scandium aluminate (R-3), R3 ordering, 57% unlike pairs
functional: rigid-ion Morse (force field)
energy relative to the R3c ordering: -8.594 meV per atom

GaO3Sc (R-3)
functional: PBEsol
energy relative to the R3c ordering: 12.28 meV per atom